the aqueous [RuF4(H2O)2]²⁻ ion (octahedral, singlet) was studied in ωB97M-V/SMD//B3LYP-D4 with no outer waters, where its smallest Ru–F Wiberg bond index (WBI) equals 0.29, its greatest Wiberg index W(Ru–F) equals 0.30 and its Wiberg bond index between ruthenium and the aqua ligand equals 0.25. the monoanion [RuF2(OH)3(H2O)]⁻ in water solution (octahedral, triplet) was studied in ωB97M-V/SMD//B3LYP-D4 with no outer waters, where its smallest Ru–F Wiberg bond index (WBI) equals 0.37, its greatest Wiberg index W(Ru–F) equals 0.44, its smallest WBI between Ru and coordinated OH⁻ equals 0.66, its maximum Ru–OH Wiberg bond index equals 0.69 and its Wiberg bond index between ruthenium and the aqua ligand equals 0.24. aqueous [RuF6(H2O)] (pentagonal bipyramidal, triplet) was studied in ωB97M-V/SMD//B3LYP-D4 with no outer waters, where its smallest Ru–F Wiberg bond index (WBI) equals 0.64, its greatest Wiberg index W(Ru–F) equals 0.68 and its Wiberg bond index between ruthenium and the aqua ligand equals 0.43.